Calculated properties

Crystal	Symmetry	System	Functional	Valence band maximum below the vacuum level [eV]
monoclinic ScSe<sub>2</sub>	C2/m	(0 0 1) surface, Se termination above ScSe, from the bulk band edges	DFT-HSE06	5.37